{"formula": "AgPtF5", "sg": "C2/c", "xc": "DFT-r2SCAN", "ΔHf [eV per atom]": -1.42}
{"formula": "LiCdF3", "sg": "P6322", "xc": "DFT-r2SCAN", "valence-band hole effective mass within the ab plane [mₑ]": 2.3, "m*h,∥c [mₑ]": 2.6}
{"formula": "CaCu3Ge4O12", "sg": "Im-3", "xc": "DFT-r2SCAN", "energy above hull (E_hull) [meV per atom]": 45, "cohesive energy [eV per atom]": 4.81, "crystal density [g cm⁻³]": 6.30}
{"formula": "Ca3CuIrO6", "sg": "C2/c", "xc": "DFT-r2SCAN", "average QTAIM atomic volume of Ca [Å³]": 11.6, "average QTAIM atomic volume of Cu [Å³]": 11.2, "average QTAIM atomic volume of Ir [Å³]": 11.5, "average QTAIM atomic volume of O [Å³]": 12.9}